formula  symmetry  system  functional  remark  result
Pt2Si  I4/mmm  -  DFT (PBE)  -  N(E) within ~0.4 eV of E$_F$ 0.277 states/eV per atom
AgAl  R$\bar{3}$m  neutral silver self-interstitial (Ag$_{\mathrm{i}}$), supercell size: 32 atoms  DFT (LDA)  -  N(E) within ~0.4 eV of E$_F$ 0.312 states/eV per atom
Co2CrSi  Fm-3m  neutral Cr-on-Co antisite, 32-atom cell  DFT (PBE)  doubtful  N(E) within ~0.4 eV of E$_F$ 0.609 states/eV per atom; spin polarization near the Fermi level 74.54 %; total spin moment per cell 29 μ_B; largest atomic spin magnetic moment 2.016 μ_B
δ3-MoN  -  substitutional tin on the molybdenum site (Sn$_{\mathrm{Mo}}$) (site 2 of 2), 4.17% Sn doping  DFT (PBEsol)  -  N(E) within ~0.4 eV of E$_F$ 0.417 states/eV per atom
ZrTiN$_2$  P4/mmm  neutral zirconium-on-titanium antisite defect (Zr$_{\mathrm{Ti}}$), (001)-oriented, in-plane biaxial strain of +1.5%, supercell size 32 atoms  DFT (PBEsol)  -  N(E) within ~0.4 eV of E$_F$ 0.393 states/eV per atom
SnGe  P63mc  neutral Sn vacancy, 36-atom cell  DFT (PBEsol)  -  N(E) within ~0.4 eV of E$_F$ 0.246 states/eV per atom
GeSi$_7$  R3  -  DFT (r2SCAN)  -  N(E) within ~0.4 eV of E$_F$ 0.092 states/eV per atom
NbWCN  Pmm2  Bi substituting for W, 25% Bi  revPBE  -  N(E) within ~0.4 eV of E$_F$ 0.265 states/eV per atom
CrMoN$_2$  P$\bar{3}$m1  -  DFT (PBEsol)  doubtful  N(E) within ~0.4 eV of E$_F$ 0.681 states/eV per atom
AlB2-type YB$_2$  -  biaxially strained by -1% in the (0001) plane  DFT (LDA)  -  N(E) within ~0.4 eV of E$_F$ 0.364 states/eV per atom
anti-Th3P4-type La$_4$Bi$_3$  -  -  DFT (r2SCAN)  doubtful  N(E) within ~0.4 eV of E$_F$ 0.981 states/eV per atom
MnNiP  P$\bar{6}$2m  substitutional selenium on the phosphorus site (Se$_{\mathrm{P}}$) (next to 3 Mn and 6 Ni), 11.1% Se doping  vdW-DF-cx  -  N(E) within ~0.4 eV of E$_F$ 0.677 states/eV per atom; spin polarization near the Fermi level -43.48 %; total spin moment per cell 19.79 μ_B; largest atomic spin magnetic moment 2.332 μ_B
Nb$_2$Rh$_5$Cu$_2$Al$_5$  P4mm  substitutional tin on the aluminum site (Sn$_{\mathrm{Al}}$) (site 4 of 5), 20% Sn doping  DFT (PBE)  doubtful: the average over energy may be far from the value at the Fermi level itself, and can even change the other way  N(E) within ~0.4 eV of E$_F$ 0.461 states/eV per atom
Nb$_2$S$_3$Te  P3m1  neutral tellurium-on-sulfur antisite defect (Te$_{\mathrm{S}}$) (site 3 of 3), supercell size: 24 atoms  PBE+D3(BJ)  -  N(E) within ~0.4 eV of E$_F$ 0.710 states/eV per atom
B2 IrAl  -  neutral aluminum vacancy (V$_{\mathrm{Al}}$), supercell size: 32 atoms  rev-vdW-DF2  doubtful  N(E) within ~0.4 eV of E$_F$ 0.131 states/eV per atom
TiSnS$_2$Se$_2$  P2/m  -  PBE+D3(BJ)  -  N(E) within ~0.4 eV of E$_F$ 0.295 states/eV per atom